Relaxed structures from a DFT study of Ni substituting for Si at the coincidence interface of tetragonal WSi2(110) with Ti-terminated TiN(111)

They can include metastable forms and reference structures, such as a clean host or a free molecule. Learned potentials proposed many of the starting structures, and made any amorphous part.

A periodic cell (N27NiSi47Ti36W24), relaxed in r2SCAN with the first 30 atoms held:
135
Lattice="9.0291 0 0 4.4596 7.8509 0 1.1133 0.648 23.2139" pbc="T T T"
N 1.393 0.815 18.825
N 4.409 0.815 18.827
N 7.416 0.819 18.832
N 2.883 3.438 18.827
N 5.902 3.44 18.822
N 8.902 3.415 18.766
N 4.371 6.05 18.832
N 7.362 6.061 18.766
N 10.405 6.061 18.758
Ti 8.887 5.177 19.726
Ti 10.403 2.574 19.937
Ti 7.372 7.781 19.937
Ti 4.415 2.574 20.029
Ti 7.415 2.587 19.98
Ti 5.908 5.177 19.98
Ti 11.872 5.18 19.973
Ti 10.364 7.771 19.973
Ti 13.375 7.789 20.056
Si 8.938 2.495 22.19
Si 11.162 3.832 22.215
Si 6.611 3.853 22.22
Si 6.58 6.546 22.19
Si 11.195 6.52 22.194
Si 8.841 7.819 22.215
W 6.651 1.257 22.339
W 4.374 5.169 22.339
W 8.888 5.178 22.281
W 2.152 1.257 22.361
Si 4.374 2.55 22.499
Si 13.404 7.806 22.52
Si 6.661 1.258 1.339
W 8.908 2.566 1.341
Si 6.652 3.876 1.297
Si 11.157 3.873 1.339
Si 4.379 5.177 1.339
Si 8.885 5.176 1.295
W 6.627 6.485 1.341
Si 8.874 7.795 1.339
Si 2.134 1.247 1.397
W 4.41 2.572 1.372
W 11.126 6.48 1.372
Si 13.407 7.809 1.404
W 1.018 0.598 3.63
W 5.532 0.596 3.622
Si 3.281 1.915 3.645
Si 7.785 1.917 3.62
Si 5.509 3.212 3.636
Si 10.015 3.212 3.618
W 3.246 4.523 3.622
W 7.76 4.521 3.613
Si 5.508 5.83 3.62
Si 10.008 5.83 3.627
Si 7.736 7.128 3.618
Si 12.247 7.133 3.632
Si 2.135 1.247 5.896
Si 6.636 1.252 5.912
W 4.382 2.556 5.896
W 8.9 2.553 5.884
Si 6.628 3.863 5.889
Si 11.159 3.866 5.906
Si 4.362 5.159 5.912
Si 8.869 5.167 5.884
W 6.611 6.485 5.884
W 11.127 6.482 5.878
Si 8.868 7.802 5.906
Si 13.384 7.795 5.892
W 1.018 0.598 8.138
W 7.747 4.514 8.091
Si 10.004 5.829 8.143
Si 12.226 7.121 8.13
W 5.525 0.586 8.171
Si 3.263 1.905 8.211
Si 7.757 1.917 8.198
Si 10.017 3.206 8.18
W 3.233 4.523 8.171
Si 5.493 5.807 8.198
Si 7.731 7.135 8.18
Si 5.53 3.224 8.316
Si 8.776 5.114 10.226
Si 13.333 7.766 10.213
W 4.299 2.509 10.427
W 8.907 2.538 10.394
W 6.601 6.499 10.394
W 11.11 6.472 10.386
Si 2.072 1.212 10.518
Si 6.654 1.31 10.54
Si 11.11 3.92 10.504
Si 4.42 5.148 10.539
Si 8.891 7.733 10.504
Ni 6.672 3.889 10.69
Ti 10.454 2.568 12.739
Ti 8.885 5.176 12.69
Ti 7.393 7.828 12.739
Ti 13.415 7.812 12.678
Ti 7.421 2.564 12.789
Ti 5.89 5.192 12.788
Ti 11.92 5.177 12.78
Ti 10.384 7.814 12.78
Ti 4.431 2.583 12.98
N 8.939 1.688 13.909
N 7.397 4.309 13.903
N 10.416 4.309 13.894
N 5.88 6.944 13.909
N 8.888 6.935 13.894
N 11.907 6.935 13.906
N 2.909 1.698 13.956
N 5.937 1.69 13.963
N 4.398 4.334 13.963
Ti 1.42 0.831 15.108
Ti 7.423 0.82 15.123
Ti 2.877 3.453 15.15
Ti 8.921 3.45 15.077
Ti 4.375 6.056 15.124
Ti 7.403 6.058 15.076
Ti 10.393 6.054 15.077
Ti 4.419 0.802 15.15
Ti 5.925 3.453 15.167
N 8.899 5.184 16.33
N 4.405 2.569 16.401
N 7.421 2.552 16.368
N 10.417 2.552 16.365
N 5.881 5.199 16.368
N 11.916 5.2 16.364
N 7.36 7.804 16.365
N 10.403 7.8 16.364
N 13.397 7.802 16.365
Ti 2.908 1.697 17.645
Ti 8.923 1.697 17.605
Ti 7.376 4.297 17.574
Ti 10.424 4.303 17.564
Ti 5.879 6.927 17.605
Ti 8.887 6.945 17.564
Ti 11.884 6.921 17.614
Ti 5.905 1.692 17.661
Ti 4.385 4.306 17.66

A slab (N27NiSi47Ti36W24, net moment 5.3 μB), relaxed in r2SCAN with the first 30 atoms held:
135
Lattice="9.0291 0 0 4.4596 7.8509 0 0 0 33.88" pbc="T T F"
N 1.391 0.818 12.52
N 4.408 0.818 12.522
N 7.414 0.821 12.527
N 2.881 3.44 12.522
N 5.901 3.442 12.517
N 8.901 3.417 12.461
N 4.369 6.053 12.527
N 7.361 6.063 12.461
N 10.404 6.063 12.454
Ti 8.886 5.18 13.422
Ti 10.402 2.576 13.632
Ti 7.371 7.783 13.632
Ti 4.413 2.576 13.725
Ti 7.414 2.59 13.675
Ti 5.907 5.179 13.675
Ti 11.871 5.183 13.668
Ti 10.363 7.774 13.668
Ti 13.374 7.792 13.751
Si 8.937 2.497 15.885
Si 11.16 3.834 15.91
Si 6.61 3.855 15.916
Si 6.579 6.549 15.885
Si 11.193 6.523 15.89
Si 8.839 7.822 15.91
W 6.65 1.259 16.034
W 4.373 5.172 16.034
W 8.887 5.18 15.976
W 2.151 1.26 16.056
Si 4.372 2.553 16.194
Si 13.402 7.808 16.215
Ti 4.403 2.571 6.504
Ti 7.401 2.569 6.502
Ti 10.422 2.562 6.503
Ti 5.883 5.178 6.502
Ti 8.9 5.188 6.503
Ti 11.904 5.186 6.502
Ti 7.368 7.809 6.503
Ti 10.382 7.801 6.502
Ti 13.395 7.804 6.501
N 2.901 1.696 7.611
N 5.909 1.693 7.611
N 8.916 1.693 7.607
N 4.383 4.313 7.611
N 7.395 4.312 7.605
N 10.406 4.309 7.604
N 5.869 6.928 7.607
N 8.88 6.932 7.604
N 11.896 6.931 7.609
Ti 1.398 0.821 8.82
Ti 4.408 0.822 8.82
Ti 7.418 0.822 8.826
Ti 2.886 3.438 8.82
Ti 5.894 3.438 8.819
Ti 8.904 3.436 8.802
Ti 4.372 6.056 8.826
Ti 7.378 6.057 8.802
Ti 10.393 6.057 8.802
N 8.891 5.183 10.043
N 4.398 2.567 10.084
N 7.403 2.555 10.063
N 10.416 2.556 10.064
N 5.871 5.187 10.063
N 11.913 5.187 10.065
N 7.36 7.807 10.064
N 10.388 7.808 10.064
N 13.386 7.799 10.071
Ti 2.906 1.699 11.334
Ti 5.899 1.695 11.347
Ti 8.918 1.697 11.312
Ti 4.381 4.303 11.348
Ti 7.373 4.299 11.268
Ti 10.421 4.304 11.269
Ti 5.874 6.928 11.312
Ti 8.883 6.947 11.269
Ti 11.88 6.923 11.316
Si 5.531 0.596 18.247
Si 7.779 1.912 18.246
Si 3.243 4.526 18.246
Si 7.769 4.529 18.206
Si 5.498 5.831 18.247
Si 10.004 5.83 18.204
W 7.743 7.138 18.25
Si 1.034 0.609 18.312
Si 3.251 1.899 18.305
W 5.527 3.225 18.28
W 10.025 3.219 18.25
W 12.243 7.133 18.283
W 2.14 1.253 20.542
W 6.653 1.252 20.53
Si 4.398 2.567 20.544
Si 8.907 2.571 20.526
Si 6.638 3.87 20.54
Si 11.138 3.869 20.527
W 4.369 5.178 20.533
W 8.884 5.178 20.523
Si 6.629 6.486 20.527
Si 11.13 6.485 20.541
Si 8.86 7.785 20.524
Si 13.369 7.79 20.544
Si 1.013 0.601 22.813
Si 5.532 0.599 22.808
Si 3.259 1.906 22.809
Si 7.772 1.904 22.808
W 5.51 3.216 22.793
W 10.024 3.213 22.794
Si 3.247 4.525 22.809
Si 7.766 4.523 22.805
Si 5.488 5.829 22.805
Si 10 5.826 22.801
W 7.736 7.138 22.792
W 12.252 7.137 22.793
W 2.143 1.247 25.039
W 6.647 1.249 25.026
W 8.88 5.183 25.037
Si 4.389 2.565 25.095
Si 8.884 2.55 25.121
Si 6.638 3.854 25.092
Si 11.134 3.86 25.099
W 4.36 5.173 25.055
Si 6.619 6.487 25.091
Si 11.135 6.484 25.093
Si 8.865 7.794 25.096
Si 13.366 7.803 25.093
W 5.538 3.211 27.223
W 9.97 3.182 27.231
W 7.748 7.144 27.221
W 12.265 7.165 27.223
Si 1.029 0.592 27.36
Si 5.606 0.642 27.386
Si 3.221 1.889 27.37
Si 3.273 4.54 27.393
Si 7.761 4.538 27.36
Si 5.479 5.824 27.362
Si 9.971 5.804 27.37
Ni 7.779 1.907 27.504

A slab (N27NiSi47Ti36W24, net moment 5.3 μB), relaxed in r2SCAN with the first 30 atoms held:
135
Lattice="9.0291 0 0 4.4596 7.8509 0 0 0 33.88" pbc="T T F"
N 1.391 0.818 12.52
N 4.408 0.818 12.522
N 7.414 0.821 12.527
N 2.881 3.44 12.522
N 5.901 3.442 12.517
N 8.901 3.417 12.461
N 4.369 6.053 12.527
N 7.361 6.063 12.461
N 10.404 6.063 12.454
Ti 8.886 5.18 13.422
Ti 10.402 2.576 13.632
Ti 7.371 7.783 13.632
Ti 4.413 2.576 13.725
Ti 7.414 2.59 13.675
Ti 5.907 5.179 13.675
Ti 11.871 5.183 13.668
Ti 10.363 7.774 13.668
Ti 13.374 7.792 13.751
Si 8.937 2.497 15.885
Si 11.16 3.834 15.91
Si 6.61 3.855 15.916
Si 6.579 6.549 15.885
Si 11.193 6.523 15.89
Si 8.839 7.822 15.91
W 6.65 1.259 16.034
W 4.373 5.172 16.034
W 8.887 5.18 15.976
W 2.151 1.26 16.056
Si 4.372 2.553 16.194
Si 13.402 7.808 16.215
Ti 4.404 2.571 6.504
Ti 7.401 2.569 6.503
Ti 10.422 2.562 6.504
Ti 5.883 5.178 6.503
Ti 8.9 5.188 6.504
Ti 11.904 5.186 6.503
Ti 7.368 7.808 6.504
Ti 10.382 7.801 6.503
Ti 13.395 7.804 6.502
N 2.901 1.696 7.611
N 5.909 1.693 7.612
N 8.916 1.693 7.608
N 4.384 4.313 7.612
N 7.395 4.312 7.606
N 10.406 4.309 7.605
N 5.869 6.928 7.608
N 8.88 6.932 7.605
N 11.896 6.932 7.609
Ti 1.398 0.821 8.82
Ti 4.408 0.822 8.82
Ti 7.418 0.823 8.826
Ti 2.886 3.438 8.82
Ti 5.894 3.438 8.82
Ti 8.904 3.436 8.802
Ti 4.372 6.055 8.826
Ti 7.379 6.057 8.802
Ti 10.393 6.057 8.802
N 8.891 5.183 10.043
N 4.398 2.567 10.084
N 7.404 2.555 10.063
N 10.417 2.556 10.064
N 5.872 5.187 10.064
N 11.913 5.187 10.065
N 7.36 7.806 10.064
N 10.388 7.808 10.065
N 13.386 7.799 10.072
Ti 2.906 1.699 11.334
Ti 5.899 1.695 11.347
Ti 8.918 1.697 11.312
Ti 4.381 4.303 11.348
Ti 7.372 4.299 11.268
Ti 10.421 4.304 11.269
Ti 5.874 6.928 11.312
Ti 8.883 6.947 11.269
Ti 11.88 6.923 11.316
Si 5.532 0.597 18.249
Si 7.78 1.913 18.247
W 10.026 3.221 18.246
Si 3.245 4.526 18.249
Si 7.771 4.53 18.207
Si 5.499 5.831 18.247
Si 10.006 5.831 18.203
W 7.746 7.138 18.246
Si 1.036 0.61 18.318
Si 3.251 1.9 18.305
W 5.528 3.225 18.279
W 12.243 7.134 18.282
W 2.141 1.253 20.541
W 6.657 1.254 20.528
Si 4.394 2.565 20.547
Si 8.912 2.571 20.523
Si 6.64 3.872 20.532
Si 11.145 3.87 20.528
W 4.372 5.18 20.528
W 8.889 5.181 20.522
Si 6.631 6.49 20.523
Si 11.132 6.487 20.546
Si 8.863 7.791 20.528
Si 13.371 7.79 20.546
Si 1.026 0.604 22.8
Si 5.527 0.621 22.828
Si 7.777 1.908 22.804
W 5.524 3.223 22.769
W 10.024 3.225 22.785
Si 3.264 4.51 22.828
Si 7.773 4.531 22.8
Si 5.494 5.831 22.804
Si 10.006 5.831 22.809
W 7.749 7.134 22.785
W 12.257 7.142 22.797
Si 3.292 1.923 22.895
W 2.091 1.224 25.044
W 6.685 1.24 25.048
Si 6.577 3.835 25.04
W 4.374 5.211 25.048
Si 4.387 0.029 25.084
Ni 4.321 2.522 25.117
Si 8.91 2.573 25.083
Si 2.185 3.811 25.084
W 8.877 5.174 25.051
Si 6.632 6.487 25.083
Si 11.126 6.483 25.087
Si 13.385 7.798 25.081
Si 3.27 1.91 27.25
W 5.532 3.227 27.181
W 10.033 3.219 27.211
W 7.748 7.144 27.211
W 12.265 7.146 27.21
Si 5.577 0.632 27.339
Si 3.298 4.548 27.339
Si 7.811 4.554 27.349
Si 1.066 0.627 27.39
Si 7.75 1.884 27.367
Si 5.46 5.819 27.367
Si 9.982 5.817 27.372

A slab (N27NiSi47Ti36W24, net moment 5.1 μB), relaxed in r2SCAN with the first 30 atoms held:
135
Lattice="9.0291 0 0 4.4596 7.8509 0 0 0 33.88" pbc="T T F"
N 1.391 0.818 12.52
N 4.408 0.818 12.522
N 7.414 0.821 12.527
N 2.881 3.44 12.522
N 5.901 3.442 12.517
N 8.901 3.417 12.461
N 4.369 6.053 12.527
N 7.361 6.063 12.461
N 10.404 6.063 12.454
Ti 8.886 5.18 13.422
Ti 10.402 2.576 13.632
Ti 7.371 7.783 13.632
Ti 4.413 2.576 13.725
Ti 7.414 2.59 13.675
Ti 5.907 5.179 13.675
Ti 11.871 5.183 13.668
Ti 10.363 7.774 13.668
Ti 13.374 7.792 13.751
Si 8.937 2.497 15.885
Si 11.16 3.834 15.91
Si 6.61 3.855 15.916
Si 6.579 6.549 15.885
Si 11.193 6.523 15.89
Si 8.839 7.822 15.91
W 6.65 1.259 16.034
W 4.373 5.172 16.034
W 8.887 5.18 15.976
W 2.151 1.26 16.056
Si 4.372 2.553 16.194
Si 13.402 7.808 16.215
Ni 7.426 0.827 4.763
Ti 7.407 2.528 6.492
Ti 4.407 2.563 6.494
Ti 10.415 2.562 6.493
Ti 5.877 5.179 6.507
Ti 8.901 5.181 6.508
Ti 11.909 5.191 6.493
Ti 7.373 7.812 6.508
Ti 10.415 7.825 6.492
Ti 13.357 7.822 6.49
N 2.899 1.7 7.606
N 5.907 1.696 7.623
N 8.92 1.694 7.621
N 4.381 4.309 7.607
N 7.393 4.322 7.601
N 10.411 4.308 7.599
N 5.879 6.923 7.603
N 8.872 6.924 7.599
N 11.894 6.927 7.62
Ti 1.403 0.816 8.82
Ti 4.404 0.816 8.819
Ti 7.418 0.822 8.843
Ti 2.886 3.438 8.812
Ti 5.897 3.444 8.819
Ti 8.902 3.443 8.802
Ti 4.38 6.054 8.826
Ti 7.379 6.057 8.799
Ti 10.386 6.055 8.802
N 8.892 5.182 10.045
N 4.398 2.568 10.081
N 7.403 2.558 10.066
N 10.417 2.555 10.061
N 5.871 5.186 10.065
N 11.913 5.187 10.061
N 7.36 7.808 10.066
N 10.385 7.806 10.067
N 13.389 7.798 10.074
Ti 2.906 1.7 11.332
Ti 5.898 1.696 11.347
Ti 8.919 1.697 11.311
Ti 4.38 4.303 11.345
Ti 7.373 4.298 11.267
Ti 10.422 4.303 11.268
Ti 5.873 6.928 11.31
Ti 8.883 6.947 11.268
Ti 11.881 6.922 11.316
Si 5.532 0.597 18.246
Si 7.781 1.913 18.247
W 10.027 3.22 18.249
Si 3.245 4.526 18.247
Si 7.77 4.53 18.207
Si 5.499 5.832 18.246
Si 10.005 5.831 18.205
W 7.745 7.139 18.249
Si 1.034 0.61 18.313
Si 3.252 1.901 18.306
W 5.529 3.226 18.279
W 12.244 7.133 18.282
W 2.142 1.256 20.543
W 6.657 1.255 20.526
Si 4.401 2.568 20.547
Si 8.909 2.572 20.527
Si 6.64 3.871 20.541
Si 11.141 3.871 20.527
W 4.371 5.179 20.529
W 8.888 5.179 20.523
Si 6.63 6.486 20.526
Si 11.133 6.488 20.545
Si 8.865 7.788 20.523
Si 13.372 7.791 20.546
Si 1.015 0.599 22.817
Si 5.542 0.605 22.815
Si 3.266 1.909 22.811
Si 7.777 1.907 22.803
W 5.513 3.226 22.791
W 10.024 3.214 22.8
Si 3.25 4.527 22.811
Si 7.765 4.526 22.809
Si 5.49 5.83 22.804
Si 10.006 5.831 22.802
W 7.74 7.141 22.779
W 12.262 7.135 22.791
W 2.147 1.249 25.034
W 6.632 1.24 24.996
W 4.37 5.178 25.045
W 8.884 5.186 25.033
Si 4.401 2.568 25.102
Si 8.89 2.554 25.13
Si 6.655 3.838 25.126
Si 11.138 3.863 25.105
Si 6.614 6.485 25.069
Si 11.143 6.494 25.101
Si 8.875 7.801 25.07
Si 13.361 7.826 25.127
W 5.523 3.234 27.248
W 10.016 3.21 27.238
W 12.278 7.141 27.248
W 7.763 7.153 27.175
Si 3.27 4.538 27.344
Si 5.516 5.845 27.35
Si 1.087 0.586 27.385
Si 5.585 0.63 27.352
Si 3.252 1.865 27.354
Si 7.784 4.592 27.384
Si 9.966 5.843 27.353

A slab (N27NiSi47Ti36W24, net moment 5.1 μB), relaxed in r2SCAN with the first 30 atoms held:
135
Lattice="9.0291 0 0 4.4596 7.8509 0 0 0 33.88" pbc="T T F"
N 1.391 0.818 12.52
N 4.408 0.818 12.522
N 7.414 0.821 12.527
N 2.881 3.44 12.522
N 5.901 3.442 12.517
N 8.901 3.417 12.461
N 4.369 6.053 12.527
N 7.361 6.063 12.461
N 10.404 6.063 12.454
Ti 8.886 5.18 13.422
Ti 10.402 2.576 13.632
Ti 7.371 7.783 13.632
Ti 4.413 2.576 13.725
Ti 7.414 2.59 13.675
Ti 5.907 5.179 13.675
Ti 11.871 5.183 13.668
Ti 10.363 7.774 13.668
Ti 13.374 7.792 13.751
Si 8.937 2.497 15.885
Si 11.16 3.834 15.91
Si 6.61 3.855 15.916
Si 6.579 6.549 15.885
Si 11.193 6.523 15.89
Si 8.839 7.822 15.91
W 6.65 1.259 16.034
W 4.373 5.172 16.034
W 8.887 5.18 15.976
W 2.151 1.26 16.056
Si 4.372 2.553 16.194
Si 13.402 7.808 16.215
Ni 5.879 1.692 4.766
Ti 7.375 2.548 6.495
Ti 4.429 2.551 6.503
Ti 10.421 2.57 6.504
Ti 5.882 5.172 6.489
Ti 8.897 5.184 6.505
Ti 11.906 5.183 6.503
Ti 7.384 7.813 6.489
Ti 10.382 7.841 6.498
Ti 13.38 7.808 6.487
N 2.893 1.693 7.606
N 8.923 1.69 7.603
N 4.384 4.32 7.607
N 7.394 4.317 7.6
N 10.406 4.312 7.603
N 5.869 6.93 7.582
N 8.877 6.927 7.599
N 11.9 6.927 7.605
N 5.909 1.695 7.682
Ti 1.398 0.816 8.809
Ti 4.395 0.814 8.832
Ti 7.431 0.816 8.837
Ti 2.888 3.438 8.816
Ti 8.902 3.434 8.797
Ti 5.895 3.455 8.832
Ti 4.377 6.059 8.816
Ti 7.373 6.061 8.792
Ti 10.393 6.06 8.799
N 8.891 5.183 10.04
N 4.396 2.569 10.087
N 7.405 2.556 10.066
N 10.416 2.555 10.06
N 5.872 5.19 10.065
N 11.914 5.188 10.061
N 7.357 7.805 10.065
N 10.388 7.806 10.067
N 13.39 7.798 10.073
Ti 2.905 1.7 11.334
Ti 5.899 1.695 11.348
Ti 8.92 1.698 11.311
Ti 4.379 4.304 11.348
Ti 7.375 4.299 11.267
Ti 10.421 4.304 11.268
Ti 5.874 6.928 11.306
Ti 8.884 6.945 11.269
Ti 11.88 6.921 11.315
Si 5.532 0.597 18.246
Si 7.781 1.913 18.247
W 10.027 3.219 18.249
Si 3.245 4.526 18.247
Si 7.77 4.53 18.207
Si 5.499 5.831 18.246
Si 10.005 5.831 18.205
W 7.744 7.139 18.249
Si 1.034 0.609 18.313
Si 3.252 1.9 18.306
W 5.529 3.226 18.279
W 12.244 7.133 18.282
W 2.142 1.256 20.543
W 6.656 1.254 20.526
Si 4.401 2.568 20.547
Si 8.908 2.572 20.527
Si 6.64 3.871 20.541
Si 11.141 3.871 20.527
W 4.371 5.178 20.529
W 8.888 5.178 20.523
Si 6.629 6.486 20.526
Si 11.133 6.487 20.545
Si 8.864 7.787 20.523
Si 13.372 7.791 20.546
Si 1.014 0.598 22.817
Si 5.541 0.604 22.814
Si 3.265 1.908 22.811
Si 7.776 1.906 22.803
W 5.512 3.225 22.791
W 10.024 3.213 22.8
Si 3.25 4.527 22.811
Si 7.764 4.525 22.809
Si 5.489 5.829 22.804
Si 10.005 5.83 22.802
W 7.74 7.14 22.779
W 12.261 7.134 22.791
W 2.147 1.248 25.034
W 6.632 1.239 24.996
W 4.369 5.178 25.045
W 8.884 5.186 25.032
Si 4.401 2.567 25.102
Si 8.89 2.554 25.129
Si 6.654 3.838 25.125
Si 11.137 3.862 25.105
Si 6.614 6.484 25.069
Si 11.143 6.493 25.101
Si 8.874 7.8 25.069
Si 13.361 7.825 25.126
W 5.523 3.234 27.248
W 10.015 3.209 27.238
W 12.277 7.141 27.248
W 7.763 7.152 27.175
Si 3.269 4.538 27.345
Si 5.515 5.845 27.35
Si 1.087 0.585 27.385
Si 5.584 0.629 27.352
Si 3.252 1.865 27.354
Si 7.784 4.592 27.384
Si 9.966 5.842 27.353
